{"compound": "rhombohedral YZnPO", "space_group": "R3̄m", "method": "r2SCAN", "bulk modulus [GPa]": 108}
{"compound": "hexagonal YNi₂Ga", "space_group": "P6₃/mmc", "method": "r2SCAN", "bulk modulus [GPa]": 102}
{"compound": "Cu2ZnSiTe4", "space_group": "I-4", "method": "r2SCAN", "bulk modulus [GPa]": 54}
{"compound": "trigonal NaSr₂Ta₃O₉", "space_group": "P3̄m1", "method": "r2SCAN", "bulk modulus [GPa]": 205}
{"compound": "tetragonal Mg₅TeSe₄", "space_group": "I4̄m2", "method": "r²SCAN+rVV10", "bulk modulus [GPa]": 48}
{"compound": "hexagonal NdCu₂Al", "space_group": "P6₃/mmc", "method": "r2SCAN", "bulk modulus [GPa]": 80}
{"compound": "rhombohedral NaCeSe₂", "space_group": "R3̄m", "method": "r²SCAN+rVV10", "bulk modulus [GPa]": 39}
{"compound": "Mn2Ga5", "space_group": "P4/mbm", "method": "r2SCAN", "bulk modulus [GPa]": 84}